Compound, Symmetry, measured, Functional, Remark, Result
monoclinic K₂NiIrO₆, C2/m, -, r2SCAN+U, -, maximum local magnetic moment 0.89 μB; saturation magnetic polarisation Js 0.00 T; energy of the lowest non-ferromagnetic order relative to the ferromagnetic state -109 meV per magnetic atom
monoclinic Cu₂PtCl₆, P2₁/c, -, r2SCAN+rVV10, -, maximum local magnetic moment 0.56 μB; saturation magnetic polarisation Js 0.00 T; energy of the lowest non-ferromagnetic order relative to the ferromagnetic state -11.1 meV per magnetic atom
monoclinic Mn₃F₈, C2/m, -, r2SCAN+rVV10, the magnetic order is undecided, maximum local magnetic moment 4.18 μB; saturation magnetic polarisation Js 0.00 T; energy of the lowest non-ferromagnetic order relative to the ferromagnetic state -1 meV per magnetic atom
hexagonal Sc₂Re₃Fe, P6₃/mmc, -, r2SCAN, -, maximum local magnetic moment 2.64 μB; saturation magnetic polarisation Js 0.00 T; absolute value of the spin polarization at EF 0.0 %; energy of the lowest non-ferromagnetic order relative to the ferromagnetic state -22 meV per magnetic atom
HfMn2Rh3, P-3m1, -, r2SCAN, -, maximum local magnetic moment 3.96 μB; saturation magnetic polarisation Js 1.18 T; absolute value of the spin polarization at EF 54 %; energy of the lowest non-ferromagnetic order relative to the ferromagnetic state 48 meV per magnetic atom
orthorhombic MgFe₂Al₅, Pnnm, -, r2SCAN, -, maximum local magnetic moment 1.62 μB; saturation magnetic polarisation Js 0.27 T; absolute value of the spin polarization at EF 76 %; energy of the lowest non-ferromagnetic order relative to the ferromagnetic state 35 meV per magnetic atom
rhombohedral SrCoGe₂O₆, R3, -, r2SCAN+U, -, maximum local magnetic moment 2.57 μB; saturation magnetic polarisation Js 0.00 T; energy of the lowest non-ferromagnetic order relative to the ferromagnetic state -2.4 meV per magnetic atom
perovskite-type CeRh₃B, -, -, PBE, -, maximum local magnetic moment 0.17 μB; saturation magnetic polarisation Js 0.02 T; absolute value of the spin polarization at EF 78 %; energy of the lowest non-ferromagnetic order relative to the ferromagnetic state 1 meV per magnetic atom
tetragonal vanadium antimonate (VSbO₄), I4₁md, -, PBE, -, maximum local magnetic moment 1.35 μB; saturation magnetic polarisation Js 0.00 T; absolute value of the spin polarization at EF 0.0 %; energy of the lowest non-ferromagnetic order relative to the ferromagnetic state -6 meV per magnetic atom
monoclinic TcO(SeO₃)·H₂O, P2₁, -, r2SCAN, -, maximum local magnetic moment 1.20 μB; saturation magnetic polarisation Js 0.00 T; energy of the lowest non-ferromagnetic order relative to the ferromagnetic state -343 meV per magnetic atom
Rb13Fe4O17, P1, -, r2SCAN+U, the magnetic order is undecided, maximum local magnetic moment 2.34 μB; saturation magnetic polarisation Js 0.08 T; energy of the lowest non-ferromagnetic order relative to the ferromagnetic state -1 meV per magnetic atom
cubic titanium(II) oxide (TiO), Fm-3m, -, r2SCAN+rVV10, -, maximum local magnetic moment 0.77 μB; saturation magnetic polarisation Js 0.00 T; absolute value of the spin polarization at EF 0.0 %; energy of the lowest non-ferromagnetic order relative to the ferromagnetic state -31.4 meV per magnetic atom
Fe2CoIr, Fm-3m, -, r2SCAN+rVV10, -, maximum local magnetic moment 3.25 μB; saturation magnetic polarisation Js 2.14 T; absolute value of the spin polarization at EF 59 %; energy of the lowest non-ferromagnetic order relative to the ferromagnetic state 137 meV per magnetic atom
cubic Ba₂VCl₆, Fm-3m, -, PBE, -, maximum local magnetic moment 2.31 μB; saturation magnetic polarisation Js 0.00 T; energy of the lowest non-ferromagnetic order relative to the ferromagnetic state -8 meV per magnetic atom
tetragonal MnNH, P4/nmm, -, r2SCAN+rVV10, -, maximum local magnetic moment 3.55 μB; saturation magnetic polarisation Js 0.00 T; energy of the lowest non-ferromagnetic order relative to the ferromagnetic state -666.5 meV per magnetic atom
monoclinic GdPtCu₂Zn₂, Cm, -, r2SCAN+rVV10, -, maximum local magnetic moment 7.07 μB; saturation magnetic polarisation Js 0.00 T; absolute value of the spin polarization at EF 0.0 %; energy of the lowest non-ferromagnetic order relative to the ferromagnetic state -13 meV per magnetic atom
Eu8Bi4H2O, I4/mmm, -, r2SCAN+rVV10, -, maximum local magnetic moment 6.84 μB; saturation magnetic polarisation Js 1.60 T; absolute value of the spin polarization at EF 100 %; energy of the lowest non-ferromagnetic order relative to the ferromagnetic state 4 meV per magnetic atom
tetragonal thallous dichromate (Tl₂Cr₂O₇), I4₁/a, -, r2SCAN+U, the magnetic order is undecided, maximum local magnetic moment 1.73 μB; saturation magnetic polarisation Js 0.37 T; absolute value of the spin polarization at EF 69 %
monoclinic Na₃CuFe₂O₆, C2/m, -, r2SCAN+U, -, maximum local magnetic moment 4.00 μB; saturation magnetic polarisation Js 0.00 T; energy of the lowest non-ferromagnetic order relative to the ferromagnetic state -6 meV per magnetic atom
tetragonal manganous oxide (MnO), I-4m2, MnO (Fm-3m): ordered moment 4.79 μB (for Mn), r2SCAN, -, maximum local magnetic moment 3.86 μB; saturation magnetic polarisation Js 0.00 T; energy of the lowest non-ferromagnetic order relative to the ferromagnetic state -276.8 meV per magnetic atom
monoclinic Cu₂PdO₃, C2/c, -, r2SCAN, -, maximum local magnetic moment 0.59 μB; saturation magnetic polarisation Js 0.00 T; energy of the lowest non-ferromagnetic order relative to the ferromagnetic state -32.2 meV per magnetic atom
CsKV2Cl6, Pmmn, -, r2SCAN+rVV10, -, maximum local magnetic moment 2.36 μB; saturation magnetic polarisation Js 0.00 T; energy of the lowest non-ferromagnetic order relative to the ferromagnetic state -169 meV per magnetic atom
cubic Hf₂RuIr, Fm-3m, -, r2SCAN, -, maximum local magnetic moment 0.57 μB; saturation magnetic polarisation Js 0.12 T; absolute value of the spin polarization at EF 51 %; energy of the lowest non-ferromagnetic order relative to the ferromagnetic state 6 meV per magnetic atom
hexagonal VW₄C₅, P-6m2, -, r2SCAN, -, maximum local magnetic moment 0.52 μB; saturation magnetic polarisation Js 0.00 T; absolute value of the spin polarization at EF 0.0 %; energy of the lowest non-ferromagnetic order relative to the ferromagnetic state 0.0 meV per magnetic atom
monoclinic La₂MnCrO₆, C2/m, -, r2SCAN+U, -, maximum local magnetic moment 3.27 μB; saturation magnetic polarisation Js 0.00 T; energy of the lowest non-ferromagnetic order relative to the ferromagnetic state -28 meV per magnetic atom
rhombohedral Zn₂Co₃FeO₈, R-3m, -, r2SCAN+U, -, maximum local magnetic moment 3.99 μB; saturation magnetic polarisation Js 0.00 T; energy of the lowest non-ferromagnetic order relative to the ferromagnetic state -7 meV per magnetic atom
rhombohedral La₃Mn₂Fe₃O₁₂, R3, -, r2SCAN, the magnetic order is undecided, maximum local magnetic moment 4.22 μB; saturation magnetic polarisation Js 0.00 T; energy of the lowest non-ferromagnetic order relative to the ferromagnetic state -158 meV per magnetic atom
LaCrSbO6, C2, -, r2SCAN+U, -, maximum local magnetic moment 1.69 μB; saturation magnetic polarisation Js 0.00 T; energy of the lowest non-ferromagnetic order relative to the ferromagnetic state -1 meV per magnetic atom
VFe3N, P4/mmm, -, r2SCAN, -, maximum local magnetic moment 2.77 μB; saturation magnetic polarisation Js 1.55 T; absolute value of the spin polarization at EF 39 %; energy of the lowest non-ferromagnetic order relative to the ferromagnetic state 62 meV per magnetic atom
monoclinic TcO(SO₄), C2/c, -, r2SCAN, -, maximum local magnetic moment 1.29 μB; saturation magnetic polarisation Js 0.00 T; energy of the lowest non-ferromagnetic order relative to the ferromagnetic state -234 meV per magnetic atom
orthorhombic Sr₄FeIrO₈, Cmmm, -, r2SCAN, the magnetic order is undecided, maximum local magnetic moment 3.83 μB; saturation magnetic polarisation Js 0.42 T; absolute value of the spin polarization at EF 98 %; energy of the lowest non-ferromagnetic order relative to the ferromagnetic state 2 meV per magnetic atom
tetragonal GdPt₂BeSi, I4mm, -, r2SCAN, -, maximum local magnetic moment 7.16 μB; saturation magnetic polarisation Js 0.00 T; absolute value of the spin polarization at EF 0.0 %; energy of the lowest non-ferromagnetic order relative to the ferromagnetic state -41 meV per magnetic atom